{"compound": "H-terminated 4H-SiC(0001) (one H per surface Si atom)", "system": "band of the rock of CH3 bonded to N (mixed with the antisymmetric N-C stretch of CH3 bonded to N; the 3rd highest in wavenumber of 3 such; 6 modes per cell) at the reacting site after the step Si-H* + Hf(NMe2)4 → Si-Hf(NMe2)3* + HNMe2, 1.0 nm² cell", "method": "DFT (PBEsol)", "remark": "the product may have lower forms", "intensity-weighted average harmonic wavenumber [cm-1]": 1035}
{"compound": "homogeneous gas reaction of Mo(CH₂CHCHCH₂)₂ with N₂O yielding MoO(CH₂CHCHCH₂)₂ and N₂ by transfer of an oxygen atom", "method": "transition-state theory with Eckart tunneling on ωB97M-V//ωB97X-D3(BJ)", "remark": "this method missed its lab check on rates; needs a change of spin, so may be far slower; overstated, as the saddle lies below the reactants; a far lower saddle may exist", "log10(k∞/cm³ molecule⁻¹ s⁻¹) at 100 °C on the triplet surface": -9.4, "log10(k∞/cm³ molecule⁻¹ s⁻¹) at 200 °C on the triplet surface": -9.5, "log10(k∞/cm³ molecule⁻¹ s⁻¹) at 300 °C on the triplet surface": -9.9, "log10(k∞/cm³ molecule⁻¹ s⁻¹) at 400 °C on the triplet surface": -10.3}
{"compound": "zinc-blende GaP", "space_group": "F-43m", "system": "Mg on Ga's site next to Mg on Ga's site, charge -1, spin 1/2, about C2v symmetry, nucleus: Ga with 4 P at 2.31 to 2.37 Å, 2.31 Å from the atom with the most spin, mean of 2 alike", "method": "PBEsol on HSE06 geometries", "remark": "probably depends on the cell's size; the isotropic part lacks core polarization", "isotropic hf interaction constant a of ⁶⁹Ga [MHz]": -24.3, "anisotropic part (A∥ − a_iso)/2 of the ⁶⁹Ga hyperfine interaction [MHz]": -0.99}
{"compound": "the second intermediate in the aqueous cleavage of the Zr-N bond of ZrF3-NH2 (a cluster model of the oxidised surface of a nitride of Zr) by HF2⁻", "system": "3 further explicit waters, etchant at 1 mol/L, a path on which the metal first binds the new group; at this point: with the bond whole and a new group other than water on the metal", "method": "ωB97M-V/SMD//B3LYP-D4", "Wiberg bond index of the Zr–N bond to the leaving group": 0.34, "IAO charge on the central Zr atom [e]": 1.89, "net atomic charge of the leaving N from IAO population analysis [e]": -0.81}
{"compound": "gas-phase ion-pair formation e⁻ + Hdmamp → CH3C(CH2)(CH3)OH⁻ + NMe2⁺ (rearranged) + e⁻", "system": "parent molecule: 1-dimethylamino-2-methyl-2-propanol", "method": "r2SCAN-D4//ωB97X-D3(BJ)", "remark": "not checked against measurements", "reaction threshold energy from thermochemistry at 0 K [eV]": 8.48}
{"compound": "gaseous AsH2(NiPr2)", "system": "name: (diisopropylamino)arsine", "method": "binary-encounter-Bethe (BEB) theory on G0W0 levels//ωB97X-D3(BJ)", "remark": "not checked against measurements", "electron-impact ionization rate constant (Maxwellian EEDF, Te = 2 eV) [m³/s]": 7.5e-16, "electron-impact ionization rate constant (Maxwellian EEDF, Te = 3 eV) [m³/s]": 5.6e-15, "electron-impact ionization rate constant (Maxwellian EEDF, Te = 5 eV) [m³/s]": 3.5e-14, "electron-impact ionization rate constant (Maxwellian EEDF, Te = 10 eV) [m³/s]": 1.8e-13}
{"compound": "Zr-doped Rh Σ5 (310)[001] symmetric tilt grain boundary (fcc)", "system": "one solute atom per 0.91 nm²", "method": "RPBE", "remark": "only its sign in r2SCAN was checked against measurements", "ΔW_sep per solute atom (Rice-Wang), as-cleaved solute site, negative for embrittlement [eV]": 0.59}
{"compound": "polar orthorhombic (Pca21) HfO2 with La on 6.25% of the cation sites and compensating vacancies on 1.56% of the O sites", "system": "(111) film at 0% biaxial strain, one quasi-random Hf30La2O63 cell, uniform polarization reversal with oxygen crossing the cation planes, through Pbcm", "method": "HSE06 on r2SCAN+rVV10 geometries", "calculated bandgap energy (at the transition state) [eV]": 5.0}